Mn4Rh3Pt in R-3m, #166 | DFT (r2SCAN) | G-modulus: 81.9 GPa | elastic modulus (E): 213 GPa | negative ratio of transverse to axial strain: 0.30 | density ρ: 10.5 g/cm³ | bulk modulus −V(∂P/∂V): 176 GPa | universal anisotropy index A^U: 0.93
SrAg2F4 in C2/m, #12 | DFT (r2SCAN) | volume per atom: 18 A^3/atom
MgMoB4 in P6/mmm | DFT (r2SCAN) | average net Bader charge per Mg atom: 1.67 e | average net Bader charge per Mo atom: 1.09 e | average net Bader charge per B atom: -0.69 e
Mg6ZnIn5 in P2/m | DFT (r2SCAN) | first-neighbor distance r(Mg–Zn): 3.04 Å | first-neighbor distance r(Mg–In): 3.07 Å
KAg2HfCl8 in P-1, #2 | r2SCAN+rVV10 | electric field gradient (EFG) Vzz at potassium nuclei: -2.12 ×10²¹ V/m² | electric field gradient asymmetry η at the potassium nucleus: 0.54 | K quadrupolar coupling constant CQ (absolute value): 3.10 MHz | highest zero-field quadrupole resonance frequency of the K nuclei: 1.62 MHz | electric field gradient (EFG) Vzz at silver nuclei: -6.69 ×10²¹ V/m² | electric field gradient asymmetry η at the silver nucleus: 0.70
C-type aluminum metaphosphate | hybrid DFT (HSE06) | calculated band gap Eg: 8.0 eV
Cu5P in Cmmm, #65 | DFT (r2SCAN) | PDOS(EF) of copper 3d orbitals per eV per atom of Cu: 0.12 | PDOS(EF) of phosphorus 3p orbitals per eV per atom of P: 0.55
ZnNi2TeO6 in Pnnm, #58 | r2SCAN+U | absolute value of the spin moment μS at the Ni site (SOC included): 1.69 μB